Task: estimate the MACE-MPA-0 (machine-learned potential) result for La<sub>2</sub>SrO<sub>4</sub> in Cmcm.
Answer: heat of formation -3.33 eV atom⁻¹

Q: What does SevenNet-0+D3(BJ) (machine-learned potential) give for zinc metastannate in C2/m?
A: The heat of formation is -1.60 eV atom⁻¹.

Task: estimate the MACE-MPA-0+D3(BJ) (machine-learned potential) result for zinc metasilicate in C2/m.
Answer: heat of formation -2.25 eV atom⁻¹
In experiments on ZnSiO3 (phase not stated), the formation enthalpy is -294.6 kcal/mol (298 K).

Q: What does PBE+D3(BJ) give for MoSeTe in R3m?
A: The heat of formation is -0.45 eV atom⁻¹.

Task: estimate the SevenNet-0 (machine-learned potential) result for CdZnMg<sub>4</sub>O<sub>6</sub> in C2/m.
Answer: heat of formation -2.18 eV atom⁻¹

Q: What does r2SCAN give for ordered In<sub>0.625</sub>Ga<sub>0.375</sub>Te in C2?
A: The heat of formation is -0.36 eV atom⁻¹.

Q: What does optB88-vdW give for SeS<sub>5</sub> in C2?
A: The heat of formation is -0.11 eV atom⁻¹.

Q: What does PET-OMAD-S (machine-learned potential) give for ordered Hf<sub>1.5</sub>Ti<sub>0.5</sub>SiC<sub>3</sub> in P31m?
A: The heat of formation is -0.15 eV atom⁻¹.